DFT results

With LDA, we obtain for a two-dimensional crystal of rhombohedral GeBi2Se4 (R3m) (2-layer) (remark: doubtful) a vacuum work function of 6.05 eV. With revPBE, we obtain for a (010) film of FeSb2 (about 10 Å thick, with As for the outermost Sb) a vacuum work function of 4.64 eV.